Simulation summary

Crystal & System & Method & Remark & Result \\
\hline
amorphous SiO2 surface with OH at an areal density of 4.1 nm⁻² & Sn atom (in Br2Sn; bonded to 2 Br, and to 2 O of the surface) of the adsorbed product of the step O-H* + O-SnBr3* → (O)2SnBr2* + HBr (earlier: SnBr4 binds at O-H and loses Br as HBr), coverage 0.69 per nm² & PBEsol ΔSCF on r2SCAN+rVV10 geometries & its lab check passed, but had no case like this; one small patch, and a learned potential made the glass; the surface is metastable, as it has a lower form; its calibration, in a metal, may not carry over; the product may have lower forms & core-level Sn 3d5/2 binding energy (from the vacuum level of the adsorbate-free surface, calibrated to one measured line) 494.03 eV \\
Ir(111) surface with a 1/4 ML (2×2) oxygen overlayer in fcc hollow sites & Sn atom (in ClSn; bonded to Cl, and to 3 Ir of the surface) of reacted SnCl4 (split into ClSn (on Ir) and 3 × Cl (on Ir)), coverage 0.98 per nm² & r2SCAN ΔSCF on r2SCAN+rVV10 geometries & its lab check passed, but had no case like this; its calibration, in a metal, may not carry over; other products may be lower & core-level Sn 3d5/2 binding energy (from the Fermi level, calibrated to one measured line) 485.66 eV \\